Calculations on Na2La2AsCl5 (I4/mmm, tetragonal) with r2SCAN+rVV10 (remark: doubtful: it includes the strain energy of another functional's geometry) yield a formation energy of -2.1 eV per atom.